Calculated properties

RPBE//r2SCAN+rVV10 predicts that the reaction Ti* + NbCl5(g) → [1 Nb in Ti's place, with 1 Cl adsorbed]* + TiCl4(g) at a top Ti atom (originally bonded to 5 O) on anatase TiO$_2$(101) without adsorbates (A = 1.55 nm² per surface cell) (remark: not checked against measurements) has a reaction energy of the conversion of -0.61 eV.